Formula	Functional	Result
Σ5 (210)[001] symmetric tilt grain boundary in CsCl-type RhAl	DFT-r2SCAN	minimum Al-Al distance 2.72 angstrom; minimum Al-Rh distance 2.38 angstrom; minimum Rh-Rh distance 2.64 angstrom
the Σ21 (4-21)[11-2] symmetric tilt grain boundary in CsCl-type RuAl	DFT-r2SCAN	minimum Al-Al distance 2.47 angstrom; minimum Al-Ru distance 2.39 angstrom; minimum Ru-Ru distance 2.34 angstrom